DFT results

Be2SnSiAs4 (I-4), Sn vacancy, in the growth that favours it most; r2SCAN with HSE06 band edges (remark: further charges may be stable); defect formation energy with EF halfway between the VBM and CBM 2.49 eV